First-principles data

1. C-decorated Σ17 [001](530) symmetric tilt GB of bcc-Mo, interstitial site, solute coverage 3.46 atoms/nm²: LAK + Landauer transport (remark: the same calculation in r2SCAN missed its lab check on pure metals' clean boundaries; the solute changed the boundary's structure; may not be converged) segregation-induced change in GB specific resistance -0.063 fΩ m², resistance-area product 0.874 fΩ m², average electron reflection coefficient 50.3 %, G/A (Landauer) 0.5752 ×10¹⁵ S/m²
2. Ti impurity in a Σ7 [-111](321) symmetric tilt boundary of FCC Cu, substitutional solute on the Cu site, 4.18 atoms nm⁻²: PBEsol + Landauer transport (remark: the same calculation in r2SCAN missed its lab check on pure metals' clean boundaries; the solute changed the boundary's structure; may not be converged) segregation-induced change in GB specific resistance 0.394 fΩ m², resistance-area product 0.549 fΩ m², average electron reflection coefficient 38.6 %, G/A (Landauer) 0.7034 ×10¹⁵ S/m²